Computed values

[r²SCAN] ordered Cs₀.₅Na₀.₅HgF₄ in P1̄: sizes of spin moments (with spin-orbit coupling, Hg) = 0.32 μB, sizes of spin moments (with spin-orbit coupling, F) = 0.16 μB
[r²SCAN] ordered LaAg₂Ga₁.₅Al₀.₅ in P4̄m2: formation energy = -0.42 eV per atom
[r2SCAN shifted to the HSE06 gap] Ba1 Li2 S7 U2 in I4/mmm: refractive index at 589 nm (across c) = 3.39, refractive index at 589 nm (along c) = 3.17
[r²SCAN] Al3 Ca8 in P1̄: bulk modulus = 28 GPa
[r²SCAN] Ir1 Si3 Tb1 in I4mm: nearest neighbours (Ir–Si) = 2.32 Å, nearest neighbours (Tb–Si) = 3.06 Å
[HSE06] Cs1 Fe1 H6 K2 in I4/mmm: calculated least direct gap = 3.08 eV
[r2SCAN shifted to the HSE06 gap] Ba2 Bi1 O5 Sc1 in Cmc2₁: onset of direct absorption at 1 per μm = 3.51 eV, calculated onset above band gap = 0.44 eV, onset of direct absorption at 10 per μm = 4.48 eV, direct absorption at 589 nm = 0.00 per μm, efficiency of an ideal solar cell 0.5 μm thick by direct absorption = 1.1 %
[r²SCAN] Al8 Ni4 Y1 in I4/mmm: resistivity times mean free path along worst axis = 17.4 ×10⁻¹⁶ Ω m²
[r²SCAN] Y3WAl3Ge2 in P-62m: quadrupole coupling size (Al) = 11.6 MHz, highest NQR line (Al) = 3.33 MHz, field gradient Vzz (Ge) = -7.71 ×10²¹ V/m², field gradient's asymmetry (Ge) = 0.01, quadrupole coupling size (Ge) = 36.6 MHz, highest NQR line (Ge) = 6.09 MHz
[r²SCAN] Pd5 Rh4 V4 in I4/m: nearest neighbours (V–Rh) = 2.53 Å, nearest neighbours (V–Pd) = 2.59 Å, nearest neighbours (Pd–Pd) = 2.72 Å
[r²SCAN] MoO3 in P6/mmm: gap slope with pressure = 4.4 meV/GPa, calculated gap slope with log volume = -0.77 eV, calculated least direct gap slope with log volume = -1.82 eV, hydrostatic bulk modulus = 176 GPa
[r2SCAN+rVV10] Pd1 Pt2 Se6 in P3̄1m: volume = 20.4 Å³ per atom
[r²SCAN] ordered Hg₀.₅Zn₀.₅Se₂C₂N₂ in I4̄: electrons per atom (filled shells, Hg 5d) = 10, band centre from the valence band top (filled shells, Hg 5d) = -5.87 eV, electrons per atom (filled shells, Zn 3d) = 9.9, band centre from the valence band top (filled shells, Zn 3d) = -5.50 eV, electrons per atom (filled shells, C 2p) = 2.1, band centre from the valence band top (filled shells, C 2p) = -4.10 eV
[r2SCAN+rVV10] Cs2BiInBr6 in P21/c: mean Bader basin volume (Cs) = 40.7 Å³, mean Bader basin volume (Bi) = 22.2 Å³, mean Bader basin volume (In) = 27.4 Å³, mean Bader basin volume (Br) = 42.2 Å³
[r2SCAN+U] F6 Mn1 Mo1 Na1 in P3̄1c: electron density of states mass = 0.36 m_e, effective density of conduction states at 300 K = 5.5e+18 per cm³, distance to the next conduction band of its spin = 1.15 eV, distance to the conduction bottom of the other spin = 0.53 eV, hole mass = 38 m_e, hole density of states mass = 18 m_e
[r2SCAN+rVV10] La2 Sr1 Te4 in Cmcm: bulk over shear modulus = 2.56, longitudinal sound speed = 3.36 km/s, transverse sound speed = 1.70 km/s, mean sound speed = 1.91 km/s, Debye temperature = 169 K, minimum lattice thermal conductivity = 0.33 W/(m K)